DFT results

r2SCAN gives Fr2GeB4O9 (C2) an EFG tensor eigenvalue Vzz for Ge of -6.09 ×10²¹ V/m², a ηQ(Ge) of 0.67, an absolute value of the nuclear quadrupole coupling constant of germanium of 28.9 MHz and a highest zero-field quadrupole resonance frequency of the Ge nuclei of 4.63 MHz. r2SCAN predicts that Ca2Rh2Sn (P4/mbm) has an EFG tensor eigenvalue Vzz for Sn of 8.57 ×10²¹ V/m² and a ηQ(Sn) of 0.00. r2SCAN gives Nb6O (C2/m) an EFG tensor eigenvalue Vzz for O of -2.66 ×10²¹ V/m², a ηQ(O) of 0.33, an absolute value of the nuclear quadrupole coupling constant of oxygen of 1.65 MHz and a highest zero-field quadrupole resonance frequency of the O nuclei of 0.484 MHz. r2SCAN+rVV10 gives AgHgSI (P212121) an EFG tensor eigenvalue Vzz for Ag of -4.65 ×10²¹ V/m², a ηQ(Ag) of 0.58, an EFG tensor eigenvalue Vzz for S of -10.1 ×10²¹ V/m², a ηQ(S) of 0.54, an absolute value of the nuclear quadrupole coupling constant of sulfur of 16.9 MHz and a highest zero-field quadrupole resonance frequency of the S nuclei of 8.87 MHz. r2SCAN gives Sc2ZnGa3 (Fmmm) an EFG tensor eigenvalue Vzz for Zn of 4.88 ×10²¹ V/m², a ηQ(Zn) of 0.03, an absolute value of the nuclear quadrupole coupling constant of zinc of 14.4 MHz and a highest zero-field quadrupole resonance frequency of the Zn nuclei of 4.32 MHz. r2SCAN gives Ti4VFe3 (P4/mmm) an EFG tensor eigenvalue Vzz for V of 4.80 ×10²¹ V/m², a ηQ(V) of 0.00, an absolute value of the nuclear quadrupole coupling constant of vanadium of 6.03 MHz and a highest zero-field quadrupole resonance frequency of the V nuclei of 1.29 MHz. r2SCAN gives La2GeS5 (P21/c) an EFG tensor eigenvalue Vzz for Ge of -5.75 ×10²¹ V/m², a ηQ(Ge) of 0.95, an absolute value of the nuclear quadrupole coupling constant of germanium of 27.3 MHz and a highest zero-field quadrupole resonance frequency of the Ge nuclei of 4.20 MHz. r2SCAN predicts that Ge (I4/mmm) has an EFG tensor eigenvalue Vzz for Ge of 2.71 ×10²¹ V/m², a ηQ(Ge) of 0.02, an absolute value of the nuclear quadrupole coupling constant of germanium of 12.8 MHz and a highest zero-field quadrupole resonance frequency of the Ge nuclei of 2.14 MHz. r2SCAN predicts that Sc4Ir2Si (R-3m) has an EFG tensor eigenvalue Vzz for Si of -0.51 ×10²¹ V/m² and a ηQ(Si) of 0.00. r2SCAN+rVV10 gives Ag2GeSbTe4 (P2/m) an EFG tensor eigenvalue Vzz for Ge of 0.34 ×10²¹ V/m², a ηQ(Ge) of 0.01, an absolute value of the nuclear quadrupole coupling constant of germanium of 1.63 MHz, a highest zero-field quadrupole resonance frequency of the Ge nuclei of 0.272 MHz, an EFG tensor eigenvalue Vzz for Sb of -1.17 ×10²¹ V/m² and a ηQ(Sb) of 0.73. r2SCAN+U predicts that CuPd3O6 (Cmmm) has an EFG tensor eigenvalue Vzz for Cu of -21.1 ×10²¹ V/m², a ηQ(Cu) of 0.09, an absolute value of the nuclear quadrupole coupling constant of copper of 112 MHz and a highest zero-field quadrupole resonance frequency of the Cu nuclei of 56.1 MHz. r2SCAN+rVV10 predicts that Rb3InBi2 (Ibam) has an EFG tensor eigenvalue Vzz for In of 0.93 ×10²¹ V/m², a ηQ(In) of 0.93, an absolute value of the nuclear quadrupole coupling constant of indium of 17.4 MHz, a highest zero-field quadrupole resonance frequency of the In nuclei of 2.68 MHz, an EFG tensor eigenvalue Vzz for Bi of -59.2 ×10²¹ V/m² and a ηQ(Bi) of 0.15. r2SCAN+U gives CsFePO4·6H2O (P1) an EFG tensor eigenvalue Vzz for Cs of -2.02 ×10²¹ V/m², a ηQ(Cs) of 0.27, an absolute value of the nuclear quadrupole coupling constant of cesium of 0.167 MHz, a highest zero-field quadrupole resonance frequency of the Cs nuclei of 0.036 MHz, an EFG tensor eigenvalue Vzz for Fe of 20.2 ×10²¹ V/m² and a ηQ(Fe) of 0.05. r2SCAN+rVV10 gives NaTlZnI4 (P21/m) an EFG tensor eigenvalue Vzz for Zn of 0.89 ×10²¹ V/m², a ηQ(Zn) of 0.14, an absolute value of the nuclear quadrupole coupling constant of zinc of 2.63 MHz and a highest zero-field quadrupole resonance frequency of the Zn nuclei of 0.786 MHz. r2SCAN gives ilmenite-type ZnSiO3 (R-3) an EFG tensor eigenvalue Vzz for Zn of 3.41 ×10²¹ V/m², a ηQ(Zn) of 0.00, an absolute value of the nuclear quadrupole coupling constant of zinc of 10.0 MHz, a highest zero-field quadrupole resonance frequency of the Zn nuclei of 3.01 MHz, an EFG tensor eigenvalue Vzz for Si of 0.49 ×10²¹ V/m² and a ηQ(Si) of 0.00. r2SCAN gives hexagonal Laves phase MgIr2 an EFG tensor eigenvalue Vzz for Mg of -0.12 ×10²¹ V/m², a ηQ(Mg) of 0.00, an absolute value of the nuclear quadrupole coupling constant of magnesium of 0.600 MHz and a highest zero-field quadrupole resonance frequency of the Mg nuclei of 0.180 MHz.